tetragonal GeO2, S incorporated on the O sublattice by DFT (r2SCAN) → no. of unpaired electrons for defect charge +2 0.0, no. of unpaired electrons for defect charge +1 1, no. of unpaired electrons for defect charge 0 0.0, μ_S in the PAW sphere at defect charge state q = +1 0.49 Bohr magnetons
gas-phase dissociation ZrF(NMe2) → Zr(NMe2) + F by r2SCAN-D4//ωB97X-D3(BJ) (remark: not checked against measurements; a ground state's spin is unsure) → bond dissociation energy (BDE) at 0 K 6.93 eV